{"formula": "bare Mo(110) versus bare amorphous HfO2", "case": "initial uptake of MoCl5 after the inhibitor aniline (100 Pa; a full layer wherever it stays), precursor at 10 Pa", "xc": "transition-state theory on optB88-vdW//r2SCAN+rVV10 (no better than guessing on published processes)", "remark": "r2SCAN+rVV10 missed its lab check on sticking probabilities; first steps on ideal surfaces, not a film's selectivity; one patch of a glass that a learned potential made; this approach missed its lab check on selectivity; uptake on bare HfO2 may be too high", "log10 of the uptake rate on Mo(110) over that on bare HfO2 (550 °C)": -2.0}